Q: What does ωB97M-V/SMD//B3LYP-D4 give for Si-Si bond breaking in SiH(OH)-Si by F⁻/NH₄⁺ in water, edge site, ten-atom Si cage with H termination, (100)-face cluster model (extra explicit H2O: 3, etchant: 1 mol/L, preassociated, mechanism: associative) (remark: this method missed its lab check)?
A: The ΔG of the product complex vs. separated reactants (25 °C) is -51.2 kJ/mol.

Task: estimate the PBE0-D3(BJ)/SMD//B3LYP-D4 result for the aqueous cleavage of the Si-Si bond of Si(OH)3-SiH2F (a cluster model of silicon) by water (3 further explicit waters, in pure water, associative path) (remark: this method missed its lab check).
Answer: ΔG of the product complex vs. separated reactants (25 °C) -90.0 kJ/mol

Q: What does PBE0-D3(BJ)/SMD//B3LYP-D4 give for Si-O cleavage by aqueous HF/H₃PO₄ in a Si(OSiH₃)(OH)₂-OH cluster representing SiO₂ (extra explicit H2O: 3, etchant: 1 mol/L, preassociated, mechanism: associative) (remark: this method missed its lab check)?
A: The ΔG of the product complex vs. separated reactants (25 °C) is 0.2 kJ/mol.

Q: What does LC-ωPBE-D3(BJ)/SMD//B3LYP-D4 give for Si-O scission of Si(C₃H₇)(OH)₂-OSiH₃ by H2O aided by H₃PO₄ in water, modelling a low-k film or a silane-derived monolayer (3 added explicit waters, c(etchant) = 1 mol/L, along the associative path) (remark: this method missed its lab check)?
A: The ΔG of the product complex vs. separated reactants (25 °C) is 31.0 kJ/mol.

Task: estimate the PBE0-D3(BJ)/SMD//B3LYP-D4 result for the Si-N bond-breaking reaction in wet etching of silicon nitride by aqueous F⁻ (cluster model Si(OH)₃-NHSiH₃) (2 added explicit waters, c(etchant) = 1 mol/L, along the associative path) (remark: this method missed its lab check).
Answer: ΔG of the product complex vs. separated reactants (25 °C) -14.8 kJ/mol

Q: What does r²SCAN-D4/SMD//B3LYP-D4 give for the breaking of the Si-Si bond in SiH₂-SiH₂ by OH⁻ in water (amorphous silicon modeled as the ring SiH₂(SiH₂)₄) (3 added explicit waters, c(etchant) = 1 mol/L, along the associative path) (remark: this method missed its lab check)?
A: The ΔG of the product complex vs. separated reactants (25 °C) is -76.6 kJ/mol.

Task: estimate the LC-ωPBE-D3(BJ)/SMD//B3LYP-D4 result for the wet-etch step in which aqueous F⁻ breaks the Ta-O bond of the Ta₂O₅ cluster model TaO(OH)₂-OTaO(OH)₂ (explicit solvation by 6 further H2O, 1 mol dm⁻³ etchant, mechanism in which the metal first coordinates the new ligand) (remark: this method missed its lab check; includes the metal's uptake of water; the metal may hold too few waters; forms with a further bridge, which can be much lower, were left out).
Answer: ΔG of the product complex vs. separated reactants (25 °C) -108.8 kJ/mol

Q: What does DLPNO-CCSD(T)/CBS//B3LYP-D4 plus ωB97M-V/SMD solvation give for the NH₃-assisted hydrolysis of the Si–Si bond in the silicon cluster model SiF₃-SiH₃ in aqueous solution (3 added explicit waters, c(etchant) = 1 mol/L, along the associative path) (remark: this method missed its lab check)?
A: The ΔG of the product complex vs. separated reactants (25 °C) is -139.1 kJ/mol.

Q: What does LC-ωPBE-D3(BJ)/SMD//B3LYP-D4 give for the aqueous cleavage of the Si-N bond of Si(NH2)(OH)2-N(SiH3)2 (a cluster model of silicon nitride) by HF with H3PO4 (3 further explicit waters, etchant at 1 mol/L, its parts already together, associative path) (remark: this method missed its lab check)?
A: The ΔG of the product complex vs. separated reactants (25 °C) is -64.9 kJ/mol.

Q: What does r²SCAN-D4/SMD//B3LYP-D4 give for acidic Si–O hydrolysis (cluster: Si(OH)F₂-OSiH₃, model for: SiO₂, etchant: aq. H₃O⁺) (4 added explicit waters, c(etchant) = 1 mol/L, along the associative path) (remark: this method missed its lab check; probably too high, as the hydronium must stay beside the bond)?
A: The ΔG of the product complex vs. separated reactants (25 °C) is 33.6 kJ/mol.

Q: What does LC-ωPBE-D3(BJ)/SMD//B3LYP-D4 give for the aqueous cleavage of the Si-Si bond of Si(NH2)3-SiH3 (a cluster model of silicon-rich nitride) by water (model with 3 extra explicit waters, reacting associatively in pure water) (remark: this method missed its lab check)?
A: The ΔG of the product complex vs. separated reactants (25 °C) is -120.1 kJ/mol.

Q: What does LC-ωPBE-D3(BJ)/SMD//B3LYP-D4 give for the aqueous cleavage of the In-P bond of In(OH)2(H2O)-PH2 (a cluster model of InP) by HF (1 further explicit water, etchant at 1 mol/L, a path on which the metal first binds the new group) (remark: this method missed its lab check; includes the metal's uptake of water; the metal may hold too few waters)?
A: The ΔG of the product complex vs. separated reactants (25 °C) is 4.3 kJ/mol.

Q: What does r²SCAN-D4/SMD//B3LYP-D4 give for Si-O cleavage by aqueous acetic acid in a SiF₃-OSi(OH)₃ cluster representing SiO₂ (3 added explicit waters, c(etchant) = 1 mol/L, along the associative path) (remark: this method missed its lab check)?
A: The ΔG of the product complex vs. separated reactants (25 °C) is 25.2 kJ/mol.

Task: estimate the ωB97M-V/C-PCM//B3LYP-D4 result for the aqueous cleavage of the Ga-O bond of Ga(OH)2(H2O)-OZn(OH)(H2O)2 (a cluster model of an oxide of In, Ga, Zn or Sn, such as IGZO or ITO) by HF2⁻ (explicit solvation by 3 further H2O, 1 mol dm⁻³ etchant, mechanism in which the metal first coordinates the new ligand) (remark: this method missed its lab check; includes the metal's uptake of water; the metal may hold too few waters; forms with a further bridge, which can be much lower, were left out).
Answer: ΔG of the product complex vs. separated reactants (25 °C) -26.5 kJ/mol

Q: What does ωB97M-V/C-PCM//B3LYP-D4 give for the aqueous cleavage of the Si-O bond of Si(CH3)(OH)2-OH (a cluster model of a low-k organosilicate) by HF with H3O⁺ (3 further explicit waters, etchant at 1 mol/L, its parts already together, associative path) (remark: this method missed its lab check)?
A: The ΔG of the product complex vs. separated reactants (25 °C) is -17.3 kJ/mol.

Task: estimate the LC-ωPBE-D3(BJ)/SMD//B3LYP-D4 result for the aqueous cleavage of the Si-O bond of Si(OH)F2-OH by H3PO4 with H3O⁺ (3 further explicit waters, etchant at 1 mol/L, its parts already together, associative path) (remark: this method missed its lab check).
Answer: ΔG of the product complex vs. separated reactants (25 °C) 30.7 kJ/mol

Q: What does r²SCAN-D4/SMD//B3LYP-D4 give for NH₃-assisted hydrolysis of the Ge–Ge bond in the germanium cluster model Ge(OH)₃-GeH₃ in aqueous solution (3 added explicit waters, c(etchant) = 1 mol/L, along the associative path) (remark: this method missed its lab check)?
A: The ΔG of the product complex vs. separated reactants (25 °C) is 22.8 kJ/mol.

Q: What does DLPNO-CCSD(T)/CBS//B3LYP-D4 plus ωB97M-V/SMD solvation give for Si–Si bond breaking by HF attack on Si(OH)₃-SiH₂F in water (cluster model for Si) (3 added explicit waters, c(etchant) = 1 mol/L, along the associative path) (remark: this method missed its lab check)?
A: The ΔG of the product complex vs. separated reactants (25 °C) is -123.3 kJ/mol.

Q: What does LC-ωPBE-D3(BJ)/SMD//B3LYP-D4 give for wet-chemical oxidation of the Ge-H bond in GeH(GeH₃)₂-H (cluster model for Ge) with an aqueous Br₂ solution (etchant conc. 1 M, single-step oxidation, 3 added explicit H₂O) (remark: this method missed its lab check)?
A: The ΔG of the product complex vs. separated reactants (25 °C) is -211.6 kJ/mol.

Q: What does PBE0-D3(BJ)/SMD//B3LYP-D4 give for the wet-etch step in which aqueous F⁻ breaks the Si-O bond of the SiO₂ cluster model SiF₃-OSiH₃ (2 added explicit waters, c(etchant) = 1 mol/L, along the associative path) (remark: this method missed its lab check)?
A: The ΔG of the product complex vs. separated reactants (25 °C) is -32.1 kJ/mol.

Q: What does LC-ωPBE-D3(BJ)/SMD//B3LYP-D4 give for the aqueous cleavage of the Ge-Ge bond of Ge(OH)3-GeH3 (a cluster model of germanium) by OH⁻ with N(CH3)4⁺ (3 further explicit waters, etchant at 1 mol/L, its parts already together, associative path) (remark: this method missed its lab check)?
A: The ΔG of the product complex vs. separated reactants (25 °C) is -5.0 kJ/mol.

Task: estimate the PBE0-D3(BJ)/SMD//B3LYP-D4 result for the zirconium silicate model compound SiF₃-OZr(OH)₃ undergoing H₃PO₄-facilitated Si–O hydrolysis in water (3 added explicit waters, c(etchant) = 1 mol/L, along the associative path) (remark: this method missed its lab check; includes the metal's uptake of water; the metal may hold too few waters; forms with a further bridge, which can be much lower, were left out).
Answer: ΔG of the product complex vs. separated reactants (25 °C) -30.0 kJ/mol

Task: estimate the ωB97M-V/C-PCM//B3LYP-D4 result for the aqueous cleavage of the Si-O bond of Si-OH at a corner of the cube Si8O12, whose other corners bear H (a cluster model of SiO2) by HF2⁻ (3 added explicit waters, c(etchant) = 1 mol/L, along the associative path) (remark: this method missed its lab check).
Answer: ΔG of the product complex vs. separated reactants (25 °C) 46.6 kJ/mol

Task: estimate the ωB97M-V/SMD//B3LYP-D4 result for the rupture of the Sc–O linkage of Sc(OH)₂(H₂O)–OSi(OH)₃ (a molecular model of scandium silicate) on reaction with HCl in water (via initial addition of the incoming ligand to the metal, 1 M etchant as a preformed complex, 3 added explicit waters) (remark: this method missed its lab check; includes the metal's uptake of water; the metal may hold too few waters; forms with a further bridge, which can be much lower, were left out).
Answer: ΔG of the product complex vs. separated reactants (25 °C) -77.2 kJ/mol